Calculated properties

When Bi2La3S (space group No. 164) is calculated with r2SCAN, the E_f is -1.64 eV/atom. When beryllium diphosphide (001) (space group No. 92) (8.5 Å thick film) is calculated with MS2, the VBM depth below vacuum is 5.64 eV.